First-principles data

the product complex of the gas-phase ligand exchange Cu(acac)2 + SiCl4 → Cu(acac)Cl + SiCl3OC(CH3)(CHC(CH3)(O)), doublet; acac: acetylacetonate
functional: ωB97X-D3(BJ)
Cu–O separation for the bond that undergoes scission in the reaction: 3.85 Å
Mayer bond order for the copper–oxygen bond that undergoes cleavage in the reaction: 0.00
Si–Cl separation for the bond that undergoes scission in the reaction: 4.58 Å
Mayer bond order for the silicon–chlorine bond that undergoes cleavage in the reaction: 0.00
Cu-Cl bond distance (bond that forms during the reaction): 2.14 Å
MBO of the Cu–Cl bond that forms in the reaction: 0.93

gaseous InMe3(OH2), name: aquatrimethylindium
functional: binary-encounter-Bethe (BEB) theory on Hartree-Fock orbitals with an ωB97M-V threshold
remark: this method missed its lab check
maximum total electron-impact ionization cross section: 16.1 Å²